Simulation summary

crystal, system, functional, remark, out-of-plane strain in the film's middle (relative to the bulk at the same in-plane lattice) [%], mean out-of-plane polar cation-anion offset in the bulk [Å]
shorted capacitor of tetragonal (P4mm) BaTiO₃ (001) on SrO-ended SrRuO₃(001) and under Pt(001), "17-cation-plane film with TiO₂ terminations, cubic-perovskite SrRuO₃ and fcc Pt matched to the film in-plane lattice, sharp interfaces, single domain, P pointing toward the bottom interface", r2SCAN+rVV10, not checked against measurements, -0.1, 0.14